Simulation summary

With PBEsol, we obtain for Zn substituting for In in Sc3Pd2In3 [P-62m] (1 in 9) (remark: doubtful: the average over energy may be far from the value at the Fermi level itself, and can even change the other way) a DOS near E_F (about ±0.4 eV) of 0.596 states/eV per atom.